First-principles data

At the DFT (LDA) level, InCu2Ga (P4/mmm) (remark: doubtful: it includes the strain energy of another functional's geometry) shows an energy of mixing from In3Ga and Cu3Ga in the Pm-3m structure of 152.6 meV/atom.
At the vdW-DF-C09 level, a nanosheet of LiCrBr₄ (P2/m, monoclinic) (2 layers) shows a hole mass (harmonic mean over directions) of 0.895 m_e and a largest spin moment on one atom of 3.062 μB.
According to DFT-r2SCAN, LaPtAs (P6₃/mmc, hexagonal) has a lattice constant a of 4.369 Å and a lattice constant c of 8.195 Å.
At the DFT-r2SCAN level, the Zn_Cu defect (next to 10 Co and 2 Cu) in Co₃Cu₂ (Cm, monoclinic) (1 in 12) shows a substitution energy of -0.23 eV.
At the MS0 level, the Na_Li defect in LiIrF₆ (R3̄, rhombohedral) (1 in 4) shows a spin polarisation near the Fermi level of -92.44 %, a net spin moment of the cell of 8 μB and a largest spin moment on one atom of 1.312 μB.
According to DFT-PBEsol, the In_Ir defect in L12 VIr₃ (1 in 24) has a density of states within about 0.4 eV of the Fermi level of 0.724 states/eV per atom.
According to MACE-MPA-0 (machine-learned potential), U3ReO12 (Im-3m) has a highest zone-centre vibration of the computed cell of 727.9 cm⁻¹.
At the DFT-HSE06 level, the (311) facet of CaTl₃ (Pm3̄m, cubic) (7.2 Å film) shows a work function of 3.28 eV.
At the DFT-r2SCAN level, the neutral Li_Sc defect in LiScTi₂O₆ (R3, rhombohedral) (40-atom cell) shows a net spin moment of the cell of 2 μB and a largest spin moment on one atom of 0.478 μB.
At the DFT-r2SCAN level, Sc₂RuSn (P4/mmm, tetragonal) shows a mean Fermi velocity of 5.328 10⁵ m/s.
At the DFT-PBEsol level, MnBiO4 (I41/amd) shows a calculated band gap of 0.00 eV.
At the DFT-HSE06 level, a neutral P vacancy (site 3 of 6) in Ta3Nb5P8 (Amm2) (32-atom cell, from the pure elements) (remark: doubtful: it includes the strain energy of another functional's geometry) shows a formation energy of 4.54 eV.
According to DFT (LDA), the Au_Mg defect in magnesium cyanamide (P6₃/mmc, hexagonal) (1 in 18) (remark: doubtful: it includes the strain energy of another functional's geometry) has a substitution energy of 6.34 eV.
According to DFT-PBEsol, a (11-20) film of PtPdNi2 (about 8 Å thick, with Fe for the outermost Pd) has a mean distance to the nearest neighbour of 2.461 Å, a height between the outermost atoms of 6.601 Å and a distance from a replaced site to the nearest atom of the rest of the film of 2.445 Å.
At the DFT-PBEsol level, the (110) facet of Zr₂Ti₂CrN₅ (I4/mmm, tetragonal) (8.7 Å film) shows a density of states within about 0.2 eV of the Fermi level of 0.395 states/eV per atom, a spin polarisation near the Fermi level of -4.92 % and a largest spin moment on one atom of 2.822 μB.
According to DFT-PBEsol, As substituting for Sn in Sc3RuCo2Sn3 (P-62m) (1 in 9) has a substitution energy of -0.80 eV.